First-principles data

- La8Al2Sb2SeS3 [C2/m, #12]: MACE-MPA-0 (machine-learned potential) θD from the mean sound velocity 227.1 K
- MnCoSi2 [C2/m]: r²SCAN θD from the mean sound velocity 652.5 K
- Hf2PtSi3 [Fmmm, #69]: PET-OMat-S (machine-learned potential) θD from the mean sound velocity 255.5 K
- FrK2Ag2AuBi2 [C2/m, #12]: r²SCAN θD from the mean sound velocity 126.2 K